Na14Zn2S9 in P-3 by r²SCAN => volume 23 Å³/atom
HfZr3 in No. 44 by r²SCAN => absorption of a small sphere in water (400 to 700 nm) 11 μm²/μm³, absorption of a small sphere in water (700 to 1350 nm) 3.8 μm²/μm³
CsAu2As in No. 63 by r2SCAN+rVV10 shifted to the HSE06 gap => refractive index at long wavelengths 2.78, electronic permittivity 7.74, refractive index at 589 nm 3.30, birefringence at long wavelengths 0.794, birefringence at 589 nm 1.539, onset of direct absorption at 1 per μm 1.67 eV
BaV3O8 in P-1 by r2SCAN+U => magnetic moment 0.1 μB/atom
K3NpO4(O2) in P21/c by r²SCAN => distance to the next valence band 0.00 eV
Sr2Pd3GaSn4 in No. 115 by r²SCAN => theoretical band gap with spin-orbit coupling 0.00 eV
InGa3As4 in No. 215 by r2SCAN+rVV10 => electrons per atom (filled shells, In 5s) 1.0, band centre from the valence band top (filled shells, In 5s) -5.98 eV, electrons per atom (filled shells, In 5p) 1.7, electrons per atom (filled shells, Ga 4s) 1.1, band centre from the valence band top (filled shells, Ga 4s) -7.00 eV, electrons per atom (filled shells, Ga 4p) 1.8
Sc2Pd6B in No. 166 by r²SCAN => electrons per atom (filled shells, Sc 3d) 1.6, band centre from the Fermi level (filled shells, Sc 3d) -3.42 eV, electrons per atom (filled shells, Pd 4d) 9.3, band centre from the Fermi level (filled shells, Pd 4d) -3.95 eV, electrons per atom (filled shells, B 2p) 2.5, band centre from the Fermi level (filled shells, B 2p) -5.20 eV